Computed values

Compound & Space group & Case & Functional & Result \\
\hline
RuRhGa$_{2}$ & P4/mmm & - & DFT (PBEsol) & elastic constant C$_{13}$ 160.8 GPa; elastic constant C$_{33}$ 342.0 GPa; elastic constant C$_{44}$ 105.9 GPa; polarization-averaged intraband plasma energy 5.744 eV; in-plane Drude plasma frequency 5.848 eV; c-axis unscreened plasma energy 5.530 eV \\
Hf$_{2}$VMo$_{2}$ & R-3m & +1.2% [11-20] uniaxial strain & DFT (r2SCAN) & a-axis length 4.632 Å; lattice parameter c 13.93 Å; ρ$_{calc}$ 11.44 g/cc; average nearest-neighbor distance 2.699 Å; minimum distance from V to its nearest neighbors 2.834 Å; d$_{max}$ from V to its first coordination shell 3.190 Å \\